Calculated properties

Crystal & Symmetry & Case & Theory & Remark & Result \\
\hline
MoSSe & - & sheet, +3.6% uniaxial strain along a shortest lattice vector & PBE+rVV10L & doubtful & E_vac − E_VBM 5.27 eV \\
magnesium zinc oxide (MgZn2O3) & Cm & (010)-plane biaxial strain: +1% & MACE-MPA-0+D3(BJ) (machine-learned potential) & - & ΔE vs. the undeformed cell 1.353 meV/atom; average in-plane stress (σxx + σyy)/2 (tensile > 0) 1.817 GPa \\
zirconium indium aluminum carbide (Zr4InAlC2) & P-6m2 & - & PET-OMat-S (machine-learned potential) & - & enthalpy of formation -0.72 eV/atom \\
tantalum vanadium carbide (Ta4VC5) & C2/m & under 9 GPa & r²SCAN & - & a-axis lattice constant 10.29 Å; lattice parameter b 3.097 Å; c-axis lattice parameter 7.587 Å; crystal density 13.17 g cm⁻³; average nearest-neighbor distance 2.150 Å; minimum first-shell distance around V 2.163 Å \\
Cu2O & R-3m & -1.2% uniaxial strain along [1-100] & GGA-PBEsol & - & lowest optical phonon frequency at Γ (imaginary shown as negative) 73.02 cm-1 \\
ZrPtS2Se2 & P2/m & - & r²SCAN+D3(BJ)-ATM & - & theoretical bandgap energy 0.69 eV \\
Mg3SeTe2 & P3m1 & - & PET-OMAD-S+D3(BJ) (machine-learned potential) & - & enthalpy of formation -0.88 eV/atom \\
scandium iron aluminum oxide (ScFe2Al2O7) & C2/c & - & PBE+U & - & average volume per atom 13.0 A^3/atom \\
manganese chloride (MnCl2) & C2/m & under +4.5% shear between [010] and [100] & LDA+U & - & magnetic moment per atom 0.00 μB/atom \\
Hf3TiO8 & Pm-3m & - & PBE+U & - & hole conductivity effective mass (directional harmonic mean) 0.732 mₑ \\
B2 TiCu & Pm-3m & - & r²SCAN & doubtful & N(E) within ~0.2 eV of EF 0.538 states/eV per atom; spin polarization around the Fermi energy -16.98 % \\
ordered CdTe0.5Se0.5 & Cm & uniaxial strain ∥ [010]: +3% & r²SCAN & - & maximum first-shell Cd–neighbour separation r_max 2.833 Å; strain averaged over the two transverse directions -1.118 % \\